{"formula": "C", "sg": "Fd-3m", "case": "Cl on C's site, charge +2, spin 1/2, about C3v symmetry, nucleus: C with 4 C at 1.48 to 1.55 Å, 1.48 Å from the atom with the most spin, mean of 3 alike", "xc": "PBEsol on HSE06 geometries", "isotropic ¹³C hyperfine coupling constant [MHz]": -13.3, "dipolar ¹³C hyperfine coupling constant T (A∥ = a_iso + 2T) [MHz]": 1.10, "spin density integrated over the atom's Voronoi cell [electrons]": 0.002}
{"formula": "tetragonal (P42/nmc) ZrO2 co-doped with Y on 12.5% and Ge on 6.25% of the cation sites, with compensating vacancies on 3.12% of the O sites", "case": "stress-free, one quasi-random Zr26Y4Ge2O62 cell", "xc": "r2SCAN+rVV10", "effective coordination number of Y": 7.2, "d_mean(Y), bond length [Å]": 2.297, "effective coordination number of Zr": 6.7, "d_mean(Zr), bond length [Å]": 2.153, "effective coordination number of Ge": 4.0, "d_mean(Ge), bond length [Å]": 1.780}
{"formula": "CCHO* + O* → CCO* + OH* step on the (10-11) surface of Ru", "xc": "optB88-vdW//rev-vdW-DF2", "remark": "not checked against measurements", "reaction energy with each species adsorbed separately [eV]": 0.22}
{"formula": "(CH3)3CNH* → (CH3)3CN* + H* on the N-terminated ε-TaN(10-11) surface", "xc": "rev-vdW-DF2", "remark": "this method missed its lab check", "Ea from the adsorbed reactant [eV]": 0.75}
{"formula": "Al3Sc", "sg": "Pm-3m, #221", "case": "antisite disorder, long-range order parameter 0.74, where 1 is ordered and 0 random, atoms at rest, averaged over directions", "xc": "r2SCAN + Kubo-Greenwood on PBEsol geometries", "remark": "not checked against measurements", "residual (zero-temperature) resistivity [micro-ohm cm]": 88.1}
{"formula": "β-N4Si3", "case": "Mg–H complex (Mg_Si–H_i), charge -1, atom: Mg with 4 N at 1.91 to 2.03 Å, part of the defect", "xc": "PBEsol ΔSCF on r2SCAN geometries", "remark": "such values missed their lab check, which had only other elements; the frozen core may make Mg's shifts 10 to 20% too large", "Mg 2p BE shift referenced to the magnesium-on-silicon defect with charge -2 [eV]": 0.89}
{"formula": "amorphous HfO2 with 6.7 OH/nm²", "case": "methoxo(methyl)bis(methylcyclopentadienyl)hafnium adsorbed on a full inhibitor layer of (dimethylamino)trimethylsilane (bound by SiMe3(NMe2) + H* → SiC3H9* + C2H7N; 2.5 per nm²), 1.19 nm² cell, gas at 10 Pa", "xc": "transition-state theory on r2SCAN+rVV10", "remark": "not checked against measurements; one patch of a glass that a learned potential made; with estimated vibrations", "base-10 logarithm of the equilibrium fractional coverage of the intact adsorbate at 250 °C, without reactions": -7.8}
{"formula": "clean Cu(111) surface", "case": "acetic acid adsorbed, 0.88 nm² cell, gas at 10 Pa", "xc": "transition-state theory on r2SCAN+rVV10", "base-10 logarithm of the equilibrium fractional coverage of the intact adsorbate at 250 °C, without reactions": -5.9}
{"formula": "amorphous In-Ga-Zn oxide (In:Ga:Zn = 3:1:1)", "case": "In atom (with a share of the trapped electrons; neighbours O at 2.15, 2.21, 2.27 and 2.28 Å; nearest metal In at 2.80 Å; 1.74 Å from the defect) at an O vacancy (charge 0; the missing O was bonded to 3 In; nearest metals In at 1.7 Å, In at 2.0 Å, In at 2.6 Å, Zn at 3.3 Å and In at 3.6 Å)", "xc": "r2SCAN ΔSCF", "remark": "not checked against measurements; a learned potential made the glass", "EB(In 3d) − ⟨EB(In 3d, defect-free film)⟩ [eV]": -0.24}
{"formula": "amorphous InGaZnO4", "case": "O atom (bonded to 2 Ga and 1 Zn; 2.65 Å from the defect) at an O vacancy holding one H (charge +1; as H on metal; the missing O was bonded to 1 In, 2 Ga and 1 Zn; nearest metals Zn at 2.0 Å, Ga at 2.2 Å, In at 2.3 Å, Zn at 3.3 Å and Ga at 3.4 Å)", "xc": "HSE06 on r2SCAN geometries", "remark": "such values missed their lab check; a learned potential made the glass; includes a lasting rearrangement of the glass", "C_Q (e²qQ/h) of ¹⁷O [MHz]": 4.50}
{"formula": "rutile TiO2 with 2 Nd for Ti and 1 O vacancy in 12 formula units", "case": "lowest arrangement found, stress-free, space group P1", "xc": "r2SCAN+rVV10", "remark": "not checked against measurements; the rutile cell is partly reconstructed; the rutile cell can't hold a distortion that may lower it", "average bond length at the Ti sites [Å]": 1.916, "shortest Ti–ligand distance [Å]": 1.736, "effective coordination number of Ti": 5, "greatest distance of any Ti atom from its ideal site [Å]": 1.12, "average bond length at the Nd sites [Å]": 2.405, "shortest Nd–ligand distance [Å]": 2.233}
{"formula": "gas-phase reaction Zn(dmae)2 → Zn(dmae) + dmae", "case": "dmae: 2-dimethylaminoethoxo", "xc": "PBE0-D3(BJ)", "remark": "not checked against measurements", "bond dissociation energy at 298 K (as an enthalpy) [kJ mol⁻¹]": 382.5, "ΔS of reaction at T = 298 K and p = 1 bar [J/(mol K)]": 222}